According to rev-vdW-DF2, a parallel bilayer of WSe2 in AbA BcB stacking (at +4% biaxial strain, sites lettered from the bottom, anions in capitals) (remark: not checked against measurements) has a VBM relative to the vacuum level above of -5.071 eV and a conduction band edge with respect to the vacuum level above the slab of -4.387 eV.
According to rev-vdW-DF2 with spin-orbit coupling, a stack of α-In2Se3-type In2S3 (fourfold side down), α-In2Se3-type In2S3 (fourfold side up) and α-In2Se3-type In2S3 (fourfold side up) (bottom to top) in AbBcA BaCcB CbAaC stacking (sites lettered from the bottom, anions in capitals) (remark: not checked against measurements; rough, as the gap is nearly or fully closed) has an E_VBM relative to the top-surface vacuum level, at k = Γ + 0.41(K − Γ) of -4.573 eV, a layer 1 contribution to the VBM (layers counted from the bottom) of 47 %, a layer 2 contribution to the VBM (layers counted from the bottom) of 53 %, a layer 3 contribution to the VBM (layers counted from the bottom) of 0.00 %, a conduction band minimum at Γ relative to the top vacuum level of -4.628 eV and a projected weight of the lowest-energy conduction band state on layer 1 from the bottom of 2 %.
According to rev-vdW-DF2 with spin-orbit coupling, a stack of MoSe2, MoSe2 and WSe2 (bottom to top) in AbA BcB CaC stacking (sites lettered from the bottom, anions in capitals, strained to a common lattice) (remark: not checked against measurements) has a VBM at K relative to the vacuum level above of -5.083 eV, a layer 1 contribution to the VBM (layers counted from the bottom) of 0.00 %, a layer 2 contribution to the VBM (layers counted from the bottom) of 1 %, a layer 3 contribution to the VBM (layers counted from the bottom) of 99 %, a conduction band edge E_c at 0.56 of the Γ–K distance from the zone center, relative to the vacuum level on the upper side of -4.251 eV and a projected weight of the lowest-energy conduction band state on layer 1 from the bottom of 46 %.
According to rev-vdW-DF2, a bilayer of α-In2Se3 (fourfold side up) on α-In2Se3 (fourfold side down) in AbBcA BaCcB stacking (at +1% biaxial strain, sites lettered from the bottom, anions in capitals) (remark: not checked against measurements) has a VBM relative to the vacuum level above of -5.251 eV and a conduction band edge with respect to the vacuum level above the slab of -4.853 eV.